Computed values

Formula & Symmetry & Case & Functional & Remark & Result \\
\hline
HfFeRhAl & - & (110)-oriented slab, thickness ~9 Å, Tl replacing the outermost Al atoms & PBEsol & - & avg. NN distance r_NN 2.585 Å; thickness excluding van der Waals radii 7.637 Å; minimum distance d_min from a substitution site to any atom in the rest of the slab 2.680 Å \\
Ca3RhSn3 & C2/m & - & rVV10 & doubtful: it includes the strain energy of another functional's geometry & E_form -0.7 eV atom⁻¹ \\
ordered GeS0.25Se0.5Te0.25 & - & phosphorus substituting for selenium (P_Se) (site 1 of 2) in a sheet, substitution level 1/8 & r2SCAN & doubtful: it relaxed to a cell whose proportions differ from the given one's by over 8% & WF 4.8 eV \\
ordered Cs0.5Rb0.5InO & Cm & - & SevenNet-l3i5 (machine-learned potential) & - & E_form -1.1 eV atom⁻¹ \\
ZrInSb2 & Amm2 & neutral zirconium-on-antimony antisite defect (Zr_Sb) (5-fold site), 24-site supercell, all Δμ = 0 relative to the elemental phases & BLYP & doubtful: it includes the strain energy of another functional's geometry & formation energy E_f 1.6 eV \\
NiSnSb & R-3m & - & LDA & - & calculated electronic band gap 0.0 eV \\
La2RuPd & Fm-3m & (110) surface, 7.5 Å film & HSE06 & - & calculated electronic band gap 0.0 eV \\
orthorhombic LaInO3 & Pnma & rhenium substituting for indium (Re_In), substitution level 1/8 & PBEsol & doubtful: differences from other cells or methods may come from unequal k-meshes, smearings or other settings & maximum atom-resolved spin moment 1.099 μB \\